First-principles data

C<sub>12</sub>H<sub>10</sub>P<sub>2</sub>Te<sub>2</sub> in P1 (at 4 gigapascals) was studied in LDA (remark: doubtful: the gap is so narrow that the bands may be inverted), where its CBM effective mass equals 2.14 m_0.